crystal	system	functional	remark	result
non-crystalline Al₂O₃ carrying 7.2 OH per nm² of surface	surface Al atom (bonded to 5 O, and to O of the adsorbate; 2.1 Å below the adsorbate-free surface's top heavy atom) beside intact adsorbed CoCp(CO)2, adsorbed at an areal density of 0.90/nm²	PBEsol ΔSCF on r2SCAN+rVV10 geometries	its lab check passed, but had no case like this; one small patch, and a learned potential made the glass; the surface is metastable, as it has a lower form; its calibration, in a metal, may not carry over	binding energy Eb of the aluminum 2p3/2 level with respect to the vacuum level of the surface without adsorbates (calibrated to one measured line) 79.71 eV
non-crystalline SiO₂ carrying 4.1 OH per nm² of surface	Al atom (bonded to 3 C, and to O of the surface) of intact adsorbed AlMe3, adsorbed at an areal density of 0.69/nm²	PBEsol ΔSCF on r2SCAN+rVV10 geometries	its lab check passed, but had no case like this; one small patch, and a learned potential made the glass; the surface is metastable, as it has a lower form; its calibration, in a metal, may not carry over; at best metastable, as a reacted form is lower	binding energy Eb of the aluminum 2p3/2 level with respect to the vacuum level of the surface without adsorbates (calibrated to one measured line) 77.61 eV
clean (110)-oriented RuAl surface	surface Al atom (bonded to 6 Ru and 2 Al, and to F of the adsorbate; level with the adsorbate-free surface's top heavy atom; one of 2 alike) beside reacted F2 (split into 2 × F (on Al and Ru)), adsorbed at an areal density of 1.00/nm²	r2SCAN ΔSCF on r2SCAN+rVV10 geometries	its lab check passed, but had no case like this; its calibration, in a metal, may not carry over; other products may be lower	Al 2p3/2 core-level binding energy (CLBE, Fermi-level reference, aligned to one measured peak) 72.32 eV
gaseous chlorodiethylaluminium (AlEt2Cl)	Al atom (bonded to 2 C and Cl), isolated molecular species	r2SCAN ΔSCF on r2SCAN+rVV10 geometries	its lab check passed, but lacked some of these elements; its calibration, in a metal, may not carry over	Al 2p3/2 binding energy (referenced to the vacuum level, calibrated to one measured line) 80.10 eV